Calculated properties

Task: estimate the r2SCAN+rVV10 result for a (001)-oriented ZrSi2O6 surface (space group C2/c, monoclinic) (7.6 Å film).
Answer: surface formation energy 1.82 J/m²

Q: What does rMS-RPBEl give for a (11-20)-oriented InSnSb surface (space group P3m1, trigonal) (8.6 Å film) (remark: doubtful: it includes the strain energy of another functional's geometry)?
A: The surface formation energy is 0.35 J/m².

Q: What does PBEsol give for a (0001)-oriented Ca2Pd6Si surface (space group R-3m, rhombohedral) (5.0 Å film)?
A: The surface formation energy is 1.28 J/m².

Q: What does r2SCAN+rVV10 give for the (010) surface of MgLu2TiO6 (space group P21/c) (5.5 Å film)?
A: The surface formation energy is 1.72 J/m².

Q: What does PET-OMat-S (machine-learned potential) give for a (010)-oriented Cd3SSeTe surface (space group Cc, monoclinic) (7.5 Å film)?
A: The surface formation energy is 0.21 J/m².

Task: estimate the PET-MAD-S 1.6 (machine-learned potential) result for the (101) surface of BaScAs (space group P4/nmm) (4.0 Å film).
Answer: surface formation energy 0.63 J/m²

Task: estimate the MACE-MPA-0 (machine-learned potential) result for the (110) surface of Ga2AsSb (space group I-42d) (4.2 Å film).
Answer: surface formation energy 0.42 J/m²

Task: estimate the LDA result for the (0001) surface of Zr3In (space group P63/mmc) (10.3 Å film) (remark: doubtful: it includes the strain energy of another functional's geometry).
Answer: surface formation energy 1.76 J/m²

Q: What does MS-PBEl give for the (110) surface of In6HgTe4 (space group P-1) (12.1 Å film) (remark: doubtful: it includes the strain energy of another functional's geometry)?
A: The surface formation energy is 0.16 J/m².

Task: estimate the MACE-MPA-0 (machine-learned potential) result for a (001)-oriented LaFeSi2 surface (space group Cmcm, orthorhombic) (6.0 Å film).
Answer: surface formation energy 1.35 J/m²

Q: What does r2SCAN give for a (100)-oriented BaPd2Al surface (space group Pmmn, orthorhombic) (8.6 Å film)?
A: The surface formation energy is 0.94 J/m².

Task: estimate the PET-OMat-S (machine-learned potential) result for a (11-20)-oriented ordered CaAuP0.5Sb0.5 surface (space group P3m1, trigonal) (4.4 Å film).
Answer: surface formation energy 0.54 J/m²

Q: What does r2SCAN+rVV10 give for a (100)-oriented CsPb2F5 surface (space group I4/mmm, tetragonal) (11.8 Å film) (remark: doubtful: the cell's symmetry or starting geometry may have kept it from a lower structure)?
A: The surface formation energy is 0.41 J/m².

Task: estimate the r2SCAN result for the (10-11) surface of Ni2AuSn4 (space group R-3m) (3.6 Å film).
Answer: surface formation energy 0.80 J/m²

Task: estimate the PET-OMat-S (machine-learned potential) result for a (001)-oriented YIr4Ge6 surface (space group I-42m, tetragonal) (8.9 Å film).
Answer: surface formation energy 1.13 J/m²

Q: What does revTPSS give for a (110)-oriented pyrite-type magnesium ditelluride surface (space group Pa-3, cubic) (9.9 Å film) (remark: doubtful: it includes the strain energy of another functional's geometry)?
A: The surface formation energy is 0.47 J/m².

Task: estimate the EAM (force field) result for a (001)-oriented TiTa2W4 surface (space group C2/m, monoclinic) (14.2 Å film).
Answer: surface formation energy 3.07 J/m²

Task: estimate the PET-MAD-S 1.6 (machine-learned potential) result for the (11-20) surface of CsScCdBr6 (space group P312) (14.0 Å film).
Answer: surface formation energy 0.16 J/m²

Q: What does r2SCAN give for a (010)-oriented ordered In0.5Al0.5P0.25Sb0.75 surface (space group Cm, monoclinic) (6.6 Å film)?
A: The surface formation energy is 0.60 J/m².

Task: estimate the SG4 result for the (010) surface of HfGeN2O (space group Cc) (6.2 Å film) (remark: doubtful: it includes the strain energy of another functional's geometry).
Answer: surface formation energy 1.21 J/m²

Task: estimate the PET-OMat-S (machine-learned potential) result for a (110)-oriented Ti2NbPd surface (space group P4/mmm, tetragonal) (9.0 Å film).
Answer: surface formation energy 1.74 J/m²

Task: estimate the r2SCAN result for the (100) surface of TiCoAl (space group Cmcm) (7.7 Å film).
Answer: surface formation energy 2.15 J/m²

Q: What does PBEsol give for the (001) surface of CdAs2 (space group P41212) (15.5 Å film)?
A: The surface formation energy is 0.34 J/m².

Task: estimate the MACE-MPA-0 (machine-learned potential) result for the (110) surface of NbRu3Ge2 (space group P4/mmm) (8.5 Å film).
Answer: surface formation energy 1.63 J/m²

Task: estimate the PET-OMat-S (machine-learned potential) result for a (10-10)-oriented Hf2V3Fe surface (space group P63/mmc, hexagonal) (13.3 Å film).
Answer: surface formation energy 2.27 J/m²

Task: estimate the optB88-vdW result for the (110) surface of V3Ir (space group Fm-3m) (8.4 Å film) (remark: doubtful: it includes the strain energy of another functional's geometry).
Answer: surface formation energy 3.02 J/m²

Q: What does HISS give for a (11-20)-oriented SrAu2Cu surface (space group R-3m, rhombohedral) (11.1 Å film) (remark: doubtful: it includes the strain energy of another functional's geometry)?
A: The surface formation energy is 0.79 J/m².

Task: estimate the SOGGA result for a (11-20)-oriented ordered AlAs0.4Sb0.6 surface (space group R3m, rhombohedral) (8.4 Å film) (remark: doubtful: it includes the strain energy of another functional's geometry).
Answer: surface formation energy 0.63 J/m²

Q: What does HSE06 give for a (100)-oriented Ga3Al2N2P3 surface (space group I-4m2, tetragonal) (7.2 Å film) (remark: doubtful: it includes the strain energy of another functional's geometry)?
A: The surface formation energy is 0.81 J/m².

Q: What does r2SCAN give for a (001)-oriented CoPdNi surface (space group C2/m, monoclinic) (10.1 Å film)?
A: The surface formation energy is 1.87 J/m².

Q: What does r2SCAN+SOC give for a (110)-oriented Pd2AgSb surface (space group Fm-3m, cubic) (11.4 Å film)?
A: The surface formation energy is 0.84 J/m².

Q: What does r2SCAN give for a (010)-oriented Y7Pd2Se2 surface (space group Imm2, orthorhombic) (7.6 Å film)?
A: The surface formation energy is 1.42 J/m².